DFT results

Calculations on the band of the bend of NH bonded to two Si (mixed with the umbrella of CH3 bonded to Si; one mode per cell) at the reacting site after the step N-H* + SiMe3(NMe2) → N-SiMe2(NMe2)* + CH4 on β-Si₃N₄(0001) functionalized with NH₂ at 6.0/nm² and NH at 6.0/nm² (cell area 1.5 nm²) with r2SCAN+rVV10 (remark: such values missed their lab check in r2SCAN+rVV10; the product may have lower forms) yield a harmonic wavenumber of 1256 cm-1.